Calculated properties

Formula	Case	Functional	Remark	Initial-state Zn 1s binding-energy shift (relative to its element's mean in the defect-free film) [eV]	Initial-state Zn 1s binding-energy shift (relative to the same atom without the defect) [eV]
amorphous Ga-Zn mixed oxide with a molar Ga-to-Zn ratio of 1:2	Zn atom (bonded to 3 O and 1 H; to 4 O without the defect; 1.68 Å from the defect) at interstitial H (charge -1; as H on metal; nearest metals Zn at 1.6 Å, Zn at 1.7 Å, Ga at 2.5 Å, Zn at 2.9 Å and Zn at 2.9 Å)	r2SCAN	not checked against measurements; a learned potential made the glass; usually not the lowest form at this charge; includes a lasting rearrangement of the glass; without the cell's charged background, about 0.2 eV higher per unit of positive charge; with the core hole its sign may differ	0.16	0.87